{"formula": "Pd₂Au₅Ag₂", "sg": "C2/m, #12", "xc": "r2SCAN", "min. internuclear distance [angstrom]": 2.810}
{"formula": "Mg₂GaAl₂", "sg": "P2/m, #10", "xc": "PBEsol", "min. internuclear distance [angstrom]": 2.682}
{"formula": "Hf₂Ti₃Ge₄", "sg": "P2₁/c, #14", "xc": "r2SCAN", "min. internuclear distance [angstrom]": 2.526}
{"formula": "ordered In₀.₄Ga₀.₂Al₀.₄As", "sg": "C2, #5", "xc": "r2SCAN", "min. internuclear distance [angstrom]": 2.455}
{"formula": "Ca₂AlGeAs", "sg": "P2₁/m, #11", "xc": "HSE06", "min. internuclear distance [angstrom]": 2.522}
{"formula": "NaCl-type sodium hydride(0 0 1) surface", "case": "7.2 Å thick film", "xc": "r2SCAN", "remark": "doubtful", "min. internuclear distance [angstrom]": 2.375}
{"formula": "MgAg₈Sn₂", "sg": "C2/m, #12", "xc": "r2SCAN", "min. internuclear distance [angstrom]": 2.862}
{"formula": "silver nickelate", "sg": "C2/m, #12", "xc": "r2SCAN", "min. internuclear distance [angstrom]": 1.846}
{"formula": "ordered Ge₀.₅Si₀.₅O₂", "sg": "P2₁/c, #14", "xc": "r2SCAN", "min. internuclear distance [angstrom]": 1.755}
{"formula": "Hf₃TaNb₂C₆", "sg": "C2/m, #12", "xc": "r2SCAN", "min. internuclear distance [angstrom]": 2.242}
{"formula": "Mg2Cd2S3Se", "sg": "Cm", "xc": "HSE06", "min. internuclear distance [angstrom]": 2.464}
{"formula": "NaAsS2", "sg": "C2/c", "xc": "HSE06", "min. internuclear distance [angstrom]": 2.241}
{"formula": "ordered RbCl₀.₈I₀.₂", "sg": "C2/m, #12", "xc": "r2SCAN", "min. internuclear distance [angstrom]": 3.276}
{"formula": "Ba₂MgB₂S₆", "sg": "C2/m, #12", "xc": "HSE06", "min. internuclear distance [angstrom]": 1.800}
{"formula": "Ba₂Pt₂Al(101̄1) surface", "sg": "R3̄m, #166", "case": "15.0 Å thick film", "xc": "r2SCAN", "min. internuclear distance [angstrom]": 2.526}
{"formula": "YPdGe2", "sg": "P21/m", "xc": "r2SCAN", "min. internuclear distance [angstrom]": 2.414}
{"formula": "MgCu2In2S5", "sg": "Cm", "xc": "r2SCAN", "min. internuclear distance [angstrom]": 2.298}
{"formula": "Hf₂Zr₂Nb₃N₇", "sg": "C2/m, #12", "xc": "r2SCAN", "min. internuclear distance [angstrom]": 2.166}
{"formula": "HfNb2MoC4", "sg": "C2/m", "xc": "r2SCAN", "min. internuclear distance [angstrom]": 2.195}
{"formula": "RuFeIr3", "sg": "C2/m", "xc": "PBEsol", "min. internuclear distance [angstrom]": 2.539}
{"formula": "BaSn₅Te₆", "sg": "C2/m, #12", "xc": "r2SCAN", "min. internuclear distance [angstrom]": 3.095}
{"formula": "Fe₅Co₄Ge", "sg": "C2/m, #12", "xc": "r2SCAN", "min. internuclear distance [angstrom]": 2.428}
{"formula": "Ag₂Cu₇", "sg": "C2/m, #12", "xc": "r2SCAN", "min. internuclear distance [angstrom]": 2.470}
{"formula": "Nb2Rh5Pt5", "sg": "C2/m", "xc": "r2SCAN", "min. internuclear distance [angstrom]": 2.669}